BaZrRhAl (#216) by TASK (remark: doubtful: the gap is so narrow that the bands may be crossed or inverted) => calculated smallest direct gap 0.531 eV
Y4Te3Se5 (#42) by r²SCAN+SOC => volume 25.4 Å³ per atom